{"compound": "Ga3 Sc1 Se4 Te2", "space_group": "C2", "method": "PBEsol", "remark": "doubtful: the cell and its end members may not have kept one structure", "energy of mixing from Sc2Se2Te and Ga2Se2Te in the Immm structure [meV/atom]": 57.49}